First-principles data

r2SCAN predicts that VWO4 [Pmc2_1, No. 26] has a N(E) within ~0.4 eV of E_F of 0.264 states/eV per atom, a spin polarisation of the electronic states near the Fermi level of 39.24 % and a max. atomic spin moment m_s of 1.524 μ_B.
r2SCAN predicts that CeLaCd3Pb3 [P-4m2, No. 115] has a lattice parameter a of 4.765 Å, a cell parameter along the c axis of 9.569 Å, a density of 9.461 g/cc, an average distance from each atom to its closest neighbor of 3.347 Å, a minimum first-shell coordination distance d_min of Pb of 3.329 Å and a distance from Pb to its farthest first-shell neighbor of 3.424 Å.
r2SCAN predicts that W3TiC2Ge2 [P3m1, No. 156] (on the lattice of Nb3TiC2Ge2) has a theoretical E_g of 0.0 eV.
HSE06+D3(BJ) gives C6H5IN2 [P-1, No. 2] a theoretical E_g of 2.2 eV.
PBEsol gives Ni5PtCu10 [Cmmm, No. 65] a formation energy per atom of 0.0 eV atom⁻¹.
MEAM (force field) gives MnCo2Fe8 [C2/m, No. 12] a mean atomic volume of 12 Å3/atom.
r2SCAN+SOC gives Ba2UMgS6 [Fm-3m] a hole conductivity effective mass (directional harmonic mean) of 0.664 m0.
PBEsol predicts that LaNi2Ga [P6_3/mmc, No. 194] has a N(E) within ~0.2 eV of E_F of 0.731 states/eV per atom, a VRH shear modulus G of 37.19 GPa, an E_Hill of 98.38 GPa, an elastic stiffness constant C11 of 176.8 GPa, an elastic stiffness constant C12 of 75.75 GPa and an elastic stiffness constant C13 of 55.48 GPa.